First-principles data

crystal  case  theory  remark  mixing energy relative to isostructural ZrSnS₄ and ZrSnSe₄ sheets [meV atom⁻¹]
Zr₂Sn₂SeS₇  isolated sheet  RPBE  doubtful: it includes the strain energy of another functional's geometry  -5.814
ZrSnSe₃S  isolated sheet  PET-MAD-S 1.6 (machine-learned potential)  -  -8.324